Simulation summary

## the gas-phase oxidative addition Rh(Me-amd)(CO) + H2S → RhH(Me-amd)(SH)(CO), Me-amd: N,N'-dimethylacetamidinate
ωB97M-V//ωB97X-D3(BJ) results
quantum tunnelling correction factor at 100 °C from the Eckart model for the highest transition state: 1
quantum tunnelling correction factor at 200 °C from the Eckart model for the highest transition state: 1
quantum tunnelling correction factor at 300 °C from the Eckart model for the highest transition state: 1
quantum tunnelling correction factor at 400 °C from the Eckart model for the highest transition state: 1

## interfacial As dangling bond (two Ga and one As back-bond) in Al₂O₃ on As-terminated GaAs(001), 1.2 Å into the GaAs from interface 1, the upper As-terminated (001) face of GaAs against Al2O3, total charge 0, reaction: As-H → bare As + H on a nearby anion
RPBE results
remark: one path at one site in one model; not checked against measurements
ΔE‡ (forward): 1.25 eV
ETS − EFS: 0.99 eV
ΔE = E_final − E_initial: 0.27 eV

## the reaction Ir(EtCp)(chd)* → Ir(cyclo[C(CHCH3)CHCHCHCH])(chd)* + H* on Ir(211) precovered with 7.7 NH per nm², 1.82 nm² cell, chd: 1,3-cyclohexadiene
harmonic transition-state theory on optB88-vdW//rev-vdW-DF2 results
remark: the same calculation in rev-vdW-DF2 missed its lab check on clean surfaces' barriers; an adsorbate's ring lies on the surface, and has nearly left its metal; may be too fast, as any rise to the separated fragments isn't counted
decadic logarithm of the forward rate coefficient in s⁻¹ at 200 °C: 3.4
decadic logarithm of the forward rate coefficient in s⁻¹ at 300 °C: 5.1
decadic logarithm of the forward rate coefficient in s⁻¹ at 400 °C: 6.3

## indium zinc oxide (amorphous, 1 In per 2 Zn), Zn atom (bonded to 4 O at 1.93 to 2.00 Å), non-defective cell, melt-quench realization 7
LAK on r2SCAN geometries results
remark: such values missed their lab check; a learned potential made the glass
⁶⁷Zn quadrupolar coupling constant C_Q: 24.1 MHz

## monoclinic zirconium dioxide [No. 14], Ta at the Zr position next to Ge at the Zr position (Ta_Zr–Ge_Zr), charge 0, spin 1/2, about C1 symmetry, nucleus: O with 1 Ge at 1.84 Å and 2 Zr at 2.12 to 2.16 Å, 1.84 Å from the atom with the most spin
HSE06 results
remark: this charge is never the stable one
local p-channel spin population (PAW-sphere projection): 0.064 electrons

## antipolar orthorhombic (Pbca) HfO2 with Sr on 6.25% of the cation sites and compensating vacancies on 3.12% of the O sites, clamped to the polar phase's (111) plane at +2% biaxial strain, in its own lowest orientation, one quasi-random Hf30Sr2O62 cell
HSE06 on r2SCAN+rVV10 geometries results
remark: not checked against measurements; the polar phase is strongly distorted
energy relative to the polar orthorhombic Pca2_1 film: -10.2 meV per formula unit

## As₂Se₃ (arsenic selenide) [No. 12], Gd at the As position (Gd_As), at the 4i position with 6 Se nearest neighbours at 2.68 Å on average
r2SCAN+rVV10 with HSE06 band edges results
remark: the carriers may be the host's own; a further charge may be stable; this method missed its lab check
only stable charge state: 0.00 e

## c-boron nitride, Si at an interstitial site (Siᵢ)
G0W0 from r2SCAN + r2SCAN relaxation energies results
remark: a lower state may be missing; the guest may have taken a host atom's site; the host's gap may be too narrow; not converged with the cell's size; not checked against measurements
ε(+/0) − Ev: 3.61 eV